Calculated properties

crystal, space group, case, functional, E_form [eV]
CoNi3Si8, Pm-3m, "neutral Si-on-Ni antisite, 24-atom cell, from the pure elements", DFT (LDA), 3.44